{"compound": "(10-10)-oriented Ca2Au6Sb surface", "space_group": "P-3m1, #164", "system": "film thickness 22.0 Å", "method": "r²SCAN", "surface energy per unit area [J m-2]": 0.85}
{"compound": "(100)-oriented GdFe2B2 surface", "space_group": "I4/mmm, #139", "system": "film thickness 5.4 Å", "method": "GGA-PBEsol", "surface energy per unit area [J m-2]": 2.83}
{"compound": "(11-20)-oriented Au2AgInSb surface", "space_group": "P3m1, #156", "system": "film thickness 4.3 Å", "method": "MS-PBEl", "remark": "doubtful: it includes the strain energy of another functional's geometry", "surface energy per unit area [J m-2]": 0.52}
{"compound": "(11-20)-oriented In4GaAsSb4 surface", "space_group": "R3m, #160", "system": "film thickness 6.7 Å", "method": "r²SCAN", "surface energy per unit area [J m-2]": 0.48}
{"compound": "(11-20)-oriented In3Se surface", "space_group": "R-3m, #166", "system": "film thickness 9.8 Å", "method": "rev-vdW-DF2", "remark": "doubtful: it includes the strain energy of another functional's geometry", "surface energy per unit area [J m-2]": 0.45}
{"compound": "PdNi2P", "space_group": "Cmcm", "system": "(010) surface, 8.3 Å film", "method": "HSE06", "remark": "doubtful: it includes the strain energy of another functional's geometry", "surface energy per unit area [J m-2]": 1.54}
{"compound": "(100)-oriented Pt2AgB surface", "space_group": "P2_1/m, #11", "system": "film thickness 11.2 Å", "method": "r²SCAN", "surface energy per unit area [J m-2]": 1.49}
{"compound": "(110)-oriented tantalum monoxide surface", "space_group": "Pm-3m, #221", "system": "film thickness 6.9 Å", "method": "GGA-PBEsol", "surface energy per unit area [J m-2]": 3.01}